Simulation summary

PbB4O7 (lead tetraborate) (space group Pmn21) by r2SCAN => cohesive energy per atom 6.33 eV/atom
CaAl4O7 (space group C2/c) by r2SCAN+rVV10 => cohesive energy per atom 6.44 eV/atom
CsGdZnTe3 (space group Cmcm) by r2SCAN+rVV10 => cohesive energy per atom 3.67 eV/atom
Cs2In2(Te4O10)(TeO3)2 (space group P-1) by r2SCAN+rVV10 => cohesive energy per atom 4.04 eV/atom
orthorhombic gadolinium ferrite by r2SCAN => cohesive energy per atom 6.20 eV/atom
NaCaB5O6(OH)6·5H2O (space group P-1) by r2SCAN => cohesive energy per atom 4.70 eV/atom
beta-SrCN2 (space group R-3m) by r2SCAN+rVV10 => cohesive energy per atom 5.82 eV/atom
alpha-TiPt by r2SCAN => cohesive energy per atom 6.18 eV/atom